Calculated properties

Compound, Symmetry, Case, Theory, Remark, Result
CH7P7O4, Pc, at 1.5 GPa, HSE06+D3(BJ), doubtful, hole eff. mass (directional harmonic avg.) 1.264 mₑ
In3Al2P5, #160, "biaxially strained by -3% in the (11-20) plane, cell otherwise fixed", r2SCAN, -, hole eff. mass (directional harmonic avg.) 0.305 mₑ; strain energy per atom 26.18 meV atom⁻¹; mean biaxial stress (tension positive) -6.257 GPa